- FeVO4 in I4/mmm: r2SCAN+U formation energy -1.81 eV per atom [experiment: FeVO4 (P-1): formation enthalpy = -277.72 kcal/mol, or -2.0072 eV/atom (298 K)]